DFT results

Ti2Co5NiAl4 (I4/mmm)
functional: GGA-PBEsol
energy of formation: -0.58 eV per atom

Ta3Mo2Rh (P4/mmm)
functional: GGA-PBEsol
energy of formation: -0.28 eV per atom

As2TeO6 (Cmce)
functional: HSE06 hybrid DFT
calculated band gap: 1.92 eV

LuTaO4 (Cmc21), +3% uniaxial deformation along [001], cell otherwise fixed
functional: LAK
mean electron mass: 1.67 electron masses